When the (10-12) surface plane of Cr5Ba5O14 [No. 164] is calculated with r2SCAN meta-GGA, the electron work function is 3.1 eV. When the (01-18) surface plane of Sc3NaSe4 [No. 166] is calculated with r2SCAN+rVV10, the electron work function is 3.2 eV. When the (01-12) surface plane of Fe9Zr2Th [No. 166] is calculated with r2SCAN meta-GGA, the electron work function is 3.9 eV. When the (101) surface plane of NiV [No. 123] (spin-paired calculation) is calculated with r2SCAN meta-GGA, the electron work function is 4.9 eV.